Calculated properties

Calculations on Sc₂Pt on top of O-terminated diamond(111) with r²SCAN with HSE06 band edges (remark: this method failed its lab check) yield an n-type SBH of 4.28 eV and a p-type SBH of 1.01 eV.
Calculations on the interface between Pt(111) and B-type pentoxide-structured Ta₂O₅(111) with r²SCAN+rVV10 with HSE06 band edges yield an n-type SBH of 1.88 eV. Measurements on Pt on Ta2O5 find a Schottky barrier for electrons of 0.7 eV (film, in Pt/Ta2O5/HfO2-x/Ti memristor stack).
With r²SCAN with hybrid band edges, we obtain for a film of a-Hf₀.₅Zr₀.₅O₁.₇₁N₀.₁₉ on Si (remark: a learned potential made the glass; this method failed its lab check) a conduction band offset (insulator relative to the semiconductor) of 0.899 eV and a valence band offset (barrier for holes) of 2.864 eV.
Calculations on WS₂ monolayer in contact with Mg(0001) with r²SCAN+rVV10 with HSE06 band edges (remark: this method failed a lab check: a barrier's change between two contacts, against spectra) yield an n-type SBH of 0.468 eV and a p-type SBH of 1.598 eV.
With r²SCAN+rVV10 with HSE06 band edges, we obtain for the interface between Co(0001) and zircon-structured ZrSiO₄(100) an n-type SBH of 2.04 eV.
With r²SCAN with HSE06 band edges, we obtain for PtSi on top of c-BN(001) (remark: this method failed its lab check) an n-type SBH of 3.33 eV and a p-type SBH of 2.45 eV.
Calculations on amorphous Ga2O3 on InP with r²SCAN with hybrid band edges (remark: a learned potential made the glass; this method failed its lab check) yield a conduction band offset (insulator relative to the semiconductor) of 0.389 eV and a valence band offset (barrier for holes) of 2.968 eV.
With r²SCAN with HSE06 band edges, we obtain for NbO on top of 6H-SiC(0001̄) (remark: this method failed its lab check) an n-type SBH of 2.04 eV and a p-type SBH of 0.87 eV.
With r²SCAN with HSE06 band edges, we obtain for TiRe on top of SiGe(110) (remark: this method failed its lab check) an n-type SBH of 0.58 eV and a p-type SBH of 0.45 eV.
Calculations on Pd₃Sn on top of diamond(001) with r²SCAN with HSE06 band edges (remark: this method failed its lab check) yield an n-type SBH of 4.25 eV and a p-type SBH of 1.04 eV.
Calculations on CuSe₂ on top of GaN(101̄0) with r²SCAN with HSE06 band edges (remark: this method failed its lab check) yield an n-type SBH of 1.56 eV and a p-type SBH of 1.60 eV.
Calculations on TaC on top of GaSb(110) with r²SCAN with HSE06 band edges (remark: this method failed a lab check: a barrier's change between two contacts on one III–V crystal; this method failed a lab check: a barrier's change between two nitrides or other such compounds on Si or Ge) yield an n-type SBH of 0.25 eV and a p-type SBH of 0.29 eV.
With r²SCAN+rVV10 with HSE06 band edges, we obtain for the interface between Os(0001) and GeO₂(0001) (quartz type) an n-type SBH of 0.84 eV.
Calculations on the interface between Ni(111) and B-type pentoxide-structured Ta₂O₅(110) with r²SCAN+rVV10 with HSE06 band edges yield an n-type SBH of 1.75 eV.
With r²SCAN with HSE06 band edges, we obtain for ErS on 4H-SiC(0001) (remark: this method failed its lab check; 4f levels left out) an n-type SBH of 1.46 eV and a p-type SBH of 1.68 eV.
Calculations on the interface between Al₃Sc(111) and rock salt-structured KBr(001) with r²SCAN+rVV10 with HSE06 band edges yield an n-type SBH of 2.07 eV.